Compound	Space group	Functional	Remark	E_mix (ref. ScTiFe4 and ScTiRe4, both F-43m) [meV/atom]
ScTiFe2Re2	Imm2	r²SCAN+rVV10	doubtful: the cell and its end members may not have kept one structure	47.01